Computed values

Q: What does DFT-PBEsol give for tetragonal Pb₇SnTe₈ (P4/mmm, tetragonal)?
A: The frequency of the lowest Γ-point optical mode (negative values denote imaginary frequencies) is 20.41 cm-1.

Task: estimate the PET-OMat-S (machine-learned potential) result for orthorhombic Ca₂AgPtIn₄ (Amm2, orthorhombic).
Answer: formation energy -0.52 eV atom⁻¹

Measurements on PbBi2Te4 (R-3m) find a formation enthalpy of -150 kJ/mol, or -0.222 eV/atom.
Q: What does SCAN+rVV10 give for rucklidgeite (PbBi2Te4) (R-3m)?
A: The formation energy is -0.21 eV atom⁻¹.

Q: What does PET-OMAD-S (machine-learned potential) give for Na2Li2BaP2 (R-3m)?
A: The Hill shear modulus is 25.60 GPa, the VRH-averaged elastic modulus E is 61.46 GPa, the C11 is 75.66 GPa, the C12 is 18.87 GPa, the C13 is 16.15 GPa and the C33 is 57.16 GPa.

Q: What does PET-MAD-S 1.6 (machine-learned potential) give for tetragonal MgAu₂SnTe₄ (I4̄, tetragonal) (remark: without LO-TO splitting)?
A: The highest phonon wavenumber at q = 0 (without LO–TO splitting) is 250 cm-1.

Q: What does DFT-HSE06 give for monoclinic Na₂AcYTe₄ (P2/m, monoclinic) (remark: doubtful: it includes the strain energy of another functional's geometry)?
A: The formation energy is -1.57 eV atom⁻¹.

Q: What does DFT-r2SCAN give for γ-titanium aluminide (P4/mmm, tetragonal) (-3% uniaxial strain along [001], other dimensions held)?
A: The electronic density of states near the Fermi level (within about 0.2 eV) is 0.796 states/eV per atom, the average Fermi velocity is 4.091 10⁵ m/s, the energy difference ΔE with respect to the unstrained lattice is 8.376 meV/atom and the uniaxial normal stress (compression negative) is -5.583 GPa.

Q: What does DFT-PBEsol give for Mg2Sn2SSe3 (Pmm2)?
A: The formation energy is -0.82 eV atom⁻¹.